Computed values

HBr on unpassivated, bare Ir(111) (non-dissociative adsorption, θ = 0.98 nm⁻²) was studied in rev-vdW-DF2 (remark: at best metastable, as a reacted form is lower in r2SCAN+rVV10), where its shortest bond from adsorbate Br to surface Ir equals 2.68 Å.